[DFT (LDA)] SnZrO3 [R-3], sheet, 1 layer (remark: doubtful): average electron effective mass = 1.58 m₀
[DFT-r2SCAN] BeHg2S3 (beryllium mercury sulfide) [Cmc2_1]: average electron effective mass = 0.16 m₀